DFT results

Within r2SCAN, ordered Sn0.1Si0.4Ge0.5 (space group I-4) is found to have a mean atomic volume of 23 Å³/atom.
In5AlP6 (space group Cm) (-1% uniaxial deformation along [001]) was studied in MACE-MPA-0 (machine-learned potential), where its mean atomic volume equals 25 Å³/atom.
Within PBE+U, Ca4V2O9 (space group P6_3/m) is found to have a mean atomic volume of 13 Å³/atom.
GaBN2 (space group P-6m2) was studied in rev-vdW-DF2, where its mean atomic volume equals 13 Å³/atom.